intermediate species in the gas-phase formation of Ti(SiH2Cl)(CH3)Cl2 from Ti(CH3)Cl3 and SiH2 via insertion, singlet, with both the old and the new bonds
functional: PBE0-D3(BJ)//ωB97X-D3(BJ)
remark: not checked against measurements
enthalpy at 298 K with respect to the infinitely separated reactants: -149.0 kJ mol⁻¹

Ru(CO)4···SiH2Cl2 precursor complex on the gas-phase oxidative-addition pathway to RuH(SiHCl2)(CO)4, singlet
functional: r2SCAN-D4//ωB97X-D3(BJ)
remark: not checked against measurements
enthalpy at 298 K with respect to the infinitely separated reactants: -28.2 kJ mol⁻¹

the reactant complex of the gas-phase protolysis Pt(acac)2 + CH3OH → Pt(CH3O)(acac) + Hacac, singlet; Hacac: acetylacetone (enol), acac: acetylacetonate
functional: ωB97M-V//ωB97X-D3(BJ)
remark: not checked against measurements
enthalpy at 298 K with respect to the infinitely separated reactants: -29.5 kJ mol⁻¹

reactant-side complex (CH3CH2SH + Si(OH)(OSiH3)3 → H2O + Si(OSiH3)3(SCH2CH3), gas phase), singlet; second reactant: a molecular model of a lone silanol; surface modeled: silica
functional: ωB97M-V//ωB97X-D3(BJ)
remark: not checked against measurements
enthalpy at 298 K with respect to the infinitely separated reactants: -27.9 kJ mol⁻¹

the reactant complex of the gas-phase ligand exchange RhCl(PF3)2 + SiH2Cl2 → RhH(PF3)2 + SiHCl3, singlet
functional: r2SCAN-D4//ωB97X-D3(BJ)
remark: not checked against measurements
enthalpy at 298 K with respect to the infinitely separated reactants: -88.7 kJ mol⁻¹

product complex for the gas-phase protonolysis reaction IrCl(CO)3 + CH3OH → Ir(CH3O)(CO)3 + HCl, singlet
functional: r2SCAN-D4//ωB97X-D3(BJ)
remark: not checked against measurements
enthalpy at 298 K with respect to the infinitely separated reactants: 33.1 kJ mol⁻¹

reactant complex (RC) of the protolysis GaF3(g) + CH3OH(g) → Ga(CH3O)F2(g) + HF(g), singlet
functional: r2SCAN-D4//ωB97X-D3(BJ)
remark: not checked against measurements
enthalpy at 298 K with respect to the infinitely separated reactants: -123.8 kJ mol⁻¹

the product complex of the gas-phase reaction MoCl5 + Si(NH2)3 → MoCl4 + SiCl(NH2)3, triplet; second reactant: a molecular model of a K centre, which is a threefold Si with an unpaired electron; surface modeled: silicon nitride
functional: PBE0-D3(BJ)//ωB97X-D3(BJ) (ωB97X-V for some structures)
remark: not checked against measurements
enthalpy at 298 K with respect to the infinitely separated reactants: -434.7 kJ mol⁻¹

reactant complex of the gas-phase reaction Al(CH3CH(CH3)O)(CH3)2 + Si(OCH3)(OSiH3)3 → Al(CH3O)(CH3)2 + Si(OSiH3)3(OCH(CH3)2), singlet; second reactant: a molecular model of a methoxy group; surface modeled: silica
functional: r2SCAN-D4//ωB97X-D3(BJ)
remark: not checked against measurements
enthalpy at 298 K with respect to the infinitely separated reactants: -97.1 kJ mol⁻¹

Hf(CH3CH2NCH3)3(OSiH3)···CH3CH2NHCH3 product complex formed from Hf(CH3CH2NCH3)4 and SiH3OH in the gas phase, singlet; second reactant: a molecular model of a lone silanol, in its smallest model; surface modeled: silica
functional: ωB97M-V//ωB97X-D3(BJ)
remark: not checked against measurements
enthalpy at 298 K with respect to the infinitely separated reactants: -157.4 kJ mol⁻¹

the reactant complex of the gas-phase abstraction WOF4 + H → WOF3 + HF, doublet
functional: PW6B95-D3(BJ)//ωB97X-D3(BJ)
remark: not checked against measurements; strong spin-orbit coupling is left out
enthalpy at 298 K with respect to the infinitely separated reactants: 0.6 kJ mol⁻¹

reactant complex (RC) of the protolysis BCl3(g) + CH3CH(CH3)OH(g) → BCl2OCH(CH3)2(g) + HCl(g), singlet
functional: PBE0-D3(BJ)//ωB97X-D3(BJ)
remark: not checked against measurements
enthalpy at 298 K with respect to the infinitely separated reactants: -57.4 kJ mol⁻¹

pre-reaction complex of the gas-phase ligand exchange CuI + Si2H6 → CuH + SiH3SiH2I, singlet
functional: PW6B95-D3(BJ)//ωB97X-D3(BJ)
remark: not checked against measurements
enthalpy at 298 K with respect to the infinitely separated reactants: -93.3 kJ mol⁻¹

reactant complex for the gas-phase reaction of Si(CH3)3(OCH3) with Si(OH)(OSiH3)3 to give Si(CH3)3(OSi(OSiH3)3) and CH3OH, singlet; second reactant: a molecular model of a lone silanol; surface modeled: silica
functional: ωB97M-V//ωB97X-D3(BJ)
remark: not checked against measurements
enthalpy at 298 K with respect to the infinitely separated reactants: -42.9 kJ mol⁻¹

the reactant complex of the gas-phase reaction Ru(EtCp)(dmpd) + Si(OH)(NH2)3 → Ru(OSi(NH2)3)(EtCp) + Hdmpd, singlet; second reactant: a molecular model of a silanol on nitride; surface modeled: silicon nitride; Hdmpd: 2,4-dimethyl-1,3-pentadiene, dmpd: 2,4-dimethylpentadienyl
functional: PW6B95-D3(BJ)//ωB97X-D3(BJ)
remark: not checked against measurements
enthalpy at 298 K with respect to the infinitely separated reactants: -38.9 kJ mol⁻¹

entrance-channel complex of the protolysis TiF4(g) + (CH3)2NNH2(g) → Ti(CH3N(CH3)NH)F3(g) + HF(g), singlet
functional: ωB97M-V//ωB97X-D3(BJ)
remark: not checked against measurements
enthalpy at 298 K with respect to the infinitely separated reactants: -87.6 kJ mol⁻¹

the reactant complex of the gas-phase insertion WOF4 + SiCl2 → WO(SiCl2F)F3, singlet
functional: PW6B95-D3(BJ)//ωB97X-D3(BJ)
remark: not checked against measurements
enthalpy at 298 K with respect to the infinitely separated reactants: -40.1 kJ mol⁻¹

the reactant complex of the gas-phase abstraction AlF3 + CH3 → AlF2 + CH3F, doublet
functional: r2SCAN-D4//ωB97X-D3(BJ)
remark: not checked against measurements
enthalpy at 298 K with respect to the infinitely separated reactants: -51.3 kJ mol⁻¹

product complex for the gas-phase ligand-exchange reaction NbBr5 + Al(CH3)2Cl → NbBr4Cl + Al(CH3)2Br, singlet
functional: r2SCAN-D4//ωB97X-D3(BJ)
remark: not checked against measurements
enthalpy at 298 K with respect to the infinitely separated reactants: -77.2 kJ mol⁻¹

the reactant complex of the gas-phase reaction Al(CH3CH(CH3)O)(CH3)2 + Si(OH)(NH2)3 → Al(OSi(NH2)3)(CH3)2 + CH3CH(CH3)OH, singlet; second reactant: a molecular model of a silanol on nitride; surface modeled: silicon nitride
functional: r2SCAN-D4//ωB97X-D3(BJ)
remark: not checked against measurements
enthalpy at 298 K with respect to the infinitely separated reactants: -135.9 kJ mol⁻¹

reactant complex of the gas-phase reaction Si(CH3)3(NHSi(CH3)3) + Si(O)(OSiH3)3 → Si(CH2)(CH3)2(NHSi(CH3)3) + Si(OH)(OSiH3)3, doublet; second reactant: a molecular model of a non-bridging oxygen, which is an Si-O radical; surface modeled: silica
functional: ωB97M-V//ωB97X-D3(BJ)
remark: not checked against measurements
enthalpy at 298 K with respect to the infinitely separated reactants: -61.9 kJ mol⁻¹

an intermediate of the gas-phase silylation Ir(acac)(CO)2 + SiH4 → Ir(SiH3)(CO)2 + Hacac, singlet, whose only reacting bonds are the old Ir-O and the new Ir-Si; Hacac: acetylacetone (enol), acac: acetylacetonate
functional: PBE0-D3(BJ)//ωB97X-D3(BJ)
remark: not checked against measurements
enthalpy at 298 K with respect to the infinitely separated reactants: -29.5 kJ mol⁻¹

reactant complex of the gas-phase ligand exchange Pt(acac)2 + AlH3 → PtH(acac) + AlH2(acac), singlet; acac: acetylacetonate
functional: ωB97M-V//ωB97X-D3(BJ)
remark: not checked against measurements
enthalpy at 298 K with respect to the infinitely separated reactants: -80.9 kJ mol⁻¹

reactant complex of the gas-phase reaction Ru(chd)(CO)2 + Si(NH2)(OSiH3)3 → RuH(NHSi(OSiH3)3)(chd)(CO)2, singlet; second reactant: a molecular model of an amino group on oxide; surface modeled: silicon oxynitride; chd: 1,3-cyclohexadiene
functional: ωB97M-V//ωB97X-D3(BJ)
remark: not checked against measurements
enthalpy at 298 K with respect to the infinitely separated reactants: -131.3 kJ mol⁻¹

product complex for the gas-phase ligand-exchange reaction TaF5 + AlH(CH3)2 → TaHF4 + Al(CH3)2F, singlet
functional: r2SCAN-D4//ωB97X-D3(BJ)
remark: not checked against measurements
enthalpy at 298 K with respect to the infinitely separated reactants: -148.0 kJ mol⁻¹

reactant complex of the gas-phase reaction HfI4 + Si(OH)3(Si(OH)3) → Hf(Si(OH)3)I3 + SiI(OH)3, singlet; second reactant: a molecular model of an oxygen vacancy, which is an Si-Si bond; surface modeled: silica
functional: PBE0-D3(BJ)//ωB97X-D3(BJ)
remark: not checked against measurements
enthalpy at 298 K with respect to the infinitely separated reactants: -122.3 kJ mol⁻¹

an intermediate of the gas-phase ligand exchange NbBr5 + Al(CH3)2Cl → NbBr4Cl + Al(CH3)2Br, singlet, with both the old and the new bonds
functional: PBE0-D3(BJ)//ωB97X-D3(BJ)
remark: not checked against measurements
enthalpy at 298 K with respect to the infinitely separated reactants: -89.9 kJ mol⁻¹

ligand-exchange intermediate for AlF3(g) + Al(CH3)2Cl(g) → AlClF2(g) + Al(CH3)2F(g), singlet, with both the old and the new bonds
functional: PBE0-D3(BJ)//ωB97X-D3(BJ)
remark: not checked against measurements
enthalpy at 298 K with respect to the infinitely separated reactants: -175.9 kJ mol⁻¹

the reactant complex of the gas-phase ligand exchange AlH(CH3)2 + SiH2I2 → Al(CH3)2I + SiH3I, singlet
functional: r2SCAN-D4//ωB97X-D3(BJ)
remark: not checked against measurements
enthalpy at 298 K with respect to the infinitely separated reactants: -30.7 kJ mol⁻¹

ligand-exchange intermediate for RhCl(PF3)2(g) + AlH(CH3)2(g) → RhH(PF3)2(g) + Al(CH3)2Cl(g), singlet, with both the old and the new bonds
functional: ωB97M-V//ωB97X-D3(BJ)
remark: not checked against measurements
enthalpy at 298 K with respect to the infinitely separated reactants: -245.7 kJ mol⁻¹

product complex for the gas-phase ligand-exchange reaction TiI4 + Al(C2H5)3 → Ti(C2H5)I3 + Al(C2H5)2I, singlet
functional: PBE0-D3(BJ)//ωB97X-D3(BJ)
remark: not checked against measurements
enthalpy at 298 K with respect to the infinitely separated reactants: -90.4 kJ mol⁻¹

product complex of the gas-phase ligand exchange Ir(acac)(cod) + Si2H6 → IrH(cod) + CH3C(O)CHC(CH3)OSiH2SiH3, singlet; acac: acetylacetonate, cod: 1,5-cyclooctadiene
functional: ωB97M-V//ωB97X-D3(BJ)
remark: not checked against measurements
enthalpy at 298 K with respect to the infinitely separated reactants: -107.1 kJ mol⁻¹